With PBE0-D3(BJ), we obtain for the gas-phase reaction Co(allyl)(CO)3 → Co(CO)3 + allyl (remark: not checked against measurements) a bond dissociation enthalpy, ΔH_298 of 205.0 kJ/mol and a ΔS(298 K, 1 bar) for the reaction of 193 J/(mol K).